Calculated properties

(110) AlRhRuTi surface (space group F$\bar{4}$3m, #216), 8.5 Å thick / r2SCAN+rVV10 / E$_{vac}$ − E$_{F}$: 4.6 eV
ZrSb (space group Cmcm, #63) / SOGGA / density of states within about 0.4 eV of the Fermi energy: 0.653 states/eV per atom